With ωB97M-V//ωB97X-D3(BJ), we obtain for the gas-phase dissociative ionization e⁻ + BClI2 → BI2 + Cl⁺ + 2 e⁻ (remark: not checked against measurements) a thermodynamic energy threshold E_thr at 0 K of 18.04 eV.
With r²SCAN+rVV10, we obtain for tetragonal (P42/nmc) HfO2 doped with 25 at.% Zr (cation basis) (fully relaxed, single Hf24Zr8O64 SQS) (remark: this method missed its lab check; functionals disagree widely) an orientationally averaged static dielectric constant, clamped cell of 68.9, a lowest eigenvalue of the clamped static dielectric tensor of 17.2, an intermediate principal static dielectric constant (strain-clamped) of 92.6 and a largest principal static dielectric constant at fixed strain of 96.9.